Within r2SCAN meta-GGA, Sr3MgGe2O8 in P-3m1 is found to have a hydrostatic pressure coefficient of the energy gap of 45.8 meV/GPa, a calculated bandgap volume deformation potential αV of -4.60 eV, a calculated slope of the minimum direct gap vs. ln(V/V0) of -4.60 eV and a B of 101 GPa.
SrGe2F11 in Ima2 was studied in r2SCAN meta-GGA, where its hydrostatic pressure coefficient of the energy gap equals 53.4 meV/GPa, its calculated bandgap volume deformation potential αV equals -1.86 eV, its calculated slope of the minimum direct gap vs. ln(V/V0) equals -2.13 eV, its volume dependence of the magnetic moment, ∂ln m/∂ln V equals 0.00 and its B equals 34.8 GPa.
Mg2HfVO6 in P1 was studied in r2SCAN+U, where its hydrostatic pressure coefficient of the energy gap equals -6.6 meV/GPa, its calculated bandgap volume deformation potential αV equals 1.18 eV, its calculated slope of the minimum direct gap vs. ln(V/V0) equals 1.13 eV, its volume dependence of the magnetic moment, ∂ln m/∂ln V equals 0.37 and its B equals 180 GPa.
Zn2GaCr3Se8 in R-3m was studied in r2SCAN meta-GGA, where its hydrostatic pressure coefficient of the energy gap equals 10.1 meV/GPa, its calculated bandgap volume deformation potential αV equals -0.77 eV, its calculated slope of the minimum direct gap vs. ln(V/V0) equals -0.77 eV, its volume dependence of the magnetic moment, ∂ln m/∂ln V equals 0.47 and its B equals 76.3 GPa.
LaYTi2O6 in Pmc2_1 was studied in r2SCAN+U, where its hydrostatic pressure coefficient of the energy gap equals -13.3 meV/GPa, its calculated bandgap volume deformation potential αV equals 2.35 eV, its calculated slope of the minimum direct gap vs. ln(V/V0) equals 2.53 eV, its volume dependence of the magnetic moment, ∂ln m/∂ln V equals 0.25 and its B equals 177 GPa.
Within r2SCAN meta-GGA, BaPbGeO4 in P2_12_12_1 is found to have a hydrostatic pressure coefficient of the energy gap of -10.6 meV/GPa, a calculated bandgap volume deformation potential αV of 0.53 eV, a calculated slope of the minimum direct gap vs. ln(V/V0) of 0.24 eV and a B of 49.8 GPa.
Within r2SCAN meta-GGA, Cu2ScO4 in I41/a is found to have a hydrostatic pressure coefficient of the energy gap of -4.8 meV/GPa, a calculated bandgap volume deformation potential αV of 0.89 eV, a calculated slope of the minimum direct gap vs. ln(V/V0) of 0.79 eV, a volume dependence of the magnetic moment, ∂ln m/∂ln V of 0.16 and a B of 186 GPa.
C20H10Cl2N2O2 in P-1 was studied in r2SCAN+rVV10, where its hydrostatic pressure coefficient of the energy gap equals -37.2 meV/GPa, its calculated bandgap volume deformation potential αV equals 0.60 eV, its calculated slope of the minimum direct gap vs. ln(V/V0) equals 0.13 eV and its B equals 16.2 GPa.